Calculations on interstitial Ru diffusion in molybdenum disilicide (No. 139) with RPBE on r2SCAN geometries (remark: not checked against measurements) yield an in-plane migration barrier, (001) plane of 2.14 eV and a migration barrier in all three dimensions of 2.61 eV.